[r2SCAN] Sn impurity at the Σ7 (321)[-111] symmetric tilt grain boundary of face-centered cubic Au, substituting on the most compressed Au site, one solute atom per 0.95 nm² (remark: this method missed its lab check): segregation energy ΔE_seg from a bulk Au substitutional site (negative if bound) = -0.12 eV